Computed values

optB88-vdW on rev-vdW-DF2 geometries run on bare Cu(111) substrate, ordered monolayer of the thiol C6H5F9S (R-SH → RS* + ½ H2, R = 1H,1H,2H,2H-perfluorohexyl), 3.04 molecules/nm², 1 per cell (remark: not checked against measurements; noisy by about 0.05 eV) finished: work function of the bare surface = 5.07 eV
optB88-vdW on rev-vdW-DF2 geometries run on bare Mo(110) substrate, ordered monolayer of the carboxylic acid C13H26O2 (R-COOH → RCOO* + ½ H2, R = dodecyl), 4.09 molecules/nm², 2 per cell (remark: not checked against measurements; noisy by about 0.05 eV) finished: work function of the bare surface = 4.85 eV
optB88-vdW on rev-vdW-DF2 geometries run on bare W(110), ordered monolayer of the phosphonic acid C12H24F3O3P (R-PO(OH)2 → RPO3H* + ½ H2, R = 12,12,12-trifluorododecyl), 4.72 molecules per nm², 1 per cell (remark: not checked against measurements; noisy by about 0.05 eV) finished: work function of the bare surface = 5.07 eV